crystal & symmetry & functional & result \\
\hline
In4YCa3 & P4/mmm & DFT (r2SCAN) & total magnetic moment per atom 0.00 Bohr magnetons per atom \\
In6TeO12 & R-3 & hybrid DFT (HSE06) & calculated direct band gap 2.87 eV \\